Calculated properties

formula & system & theory & remark & result \\
\hline
an intermediate of the gas-phase ligand exchange WHBr4 + BH3 → WH2Br3 + BH2Br & doublet, with both the old and the new bonds & PBE0-D3(BJ)//ωB97X-D3(BJ) & not checked against measurements; strong spin-orbit coupling is left out & ΔH(298 K) relative to separated reactants -94.0 kJ mol⁻¹ \\
pristine AlN(10-10) & Al atom (in C4H10Al; bonded to 2 C, and to 2 N of the surface) of reacted AlEt3 (split into C4H10Al (on Al and N) and C2H5 (on Al)), areal coverage of 1.08 per square nanometer & PBEsol ΔSCF on r2SCAN+rVV10 geometries & its lab check passed, but had no case like this; other products may be lower & Al 2p3/2 binding energy shift relative to the substrate peak 0.88 eV \\